## Ge1 Hf3 O8 (I-42m), Hf diffusion via vacancies, ion charge: 4, path: the easiest
HSE06 on a learned potential's paths results
migration energy ΔE$_m$: 2.81 eV

## C$_{16}$H$_{17}$N$_3$O$_4$ (P-1), V$_{O}$, site 2i at 0.39 0.95 0.74
DD-RSH-CAM results
ε(+/0) − E$_v$: 0.70 eV
E$_c$ − ε(+/0): 3.20 eV

## Ba1 Mg1 O2 (P4/nmm), O$_{i}$
r2SCAN with HSE06 band edges results
remark: further charges may be stable
ε(0/−) − E$_v$: 2.45 eV
E$_c$ − ε(0/−): 1.73 eV
ε(−/2−) − E$_v$: 2.67 eV
E$_c$ − ε(−/2−): 1.51 eV

## Co2CrGa (Fm-3m), Co and Cr on each other's sites, charge: 0
DFT-r2SCAN results
swap energy ΔE$_{swap}$ for two nearby atoms: -0.05 eV

## Ba1 Bi4 Mg5(10-12) surface (P-3m1), terminated by Mg over Mg and Bi
r2SCAN+rVV10 results
displacement of surface magnesium atoms away from the middle of the slab: -0.43 Å

## Nb2C (P-3m1), (0001) surface, ending in Nb over C
DFT-r2SCAN results
average surface stress (f$_{xx}$ + f$_{yy}$)/2 (positive in tension): 2.1 N/m

## Ga6 La4 O15(100) surface (Ima2), terminated by a half layer of O over GaO$_2$ and, on the other side, terminated by a half layer of O over La$_2$Ga$_2$O$_5$
DFT-r2SCAN results
mean surface energy γ: 1.22 J m⁻²
height of occupied surface states above the valence-band maximum (VBM): 0.35 eV
offset of the empty surface band minimum below the bulk CBM: 0.29 eV
average tensile surface stress (τ$_{11}$ + τ$_{22}$)/2: -0.4 N/m

## orthorhombic Ag$_2$SO$_4$ (Fddd), F$_{O}$, in the growth that favours it most
r2SCAN with HSE06 band edges results
midgap formation energy: 1.27 eV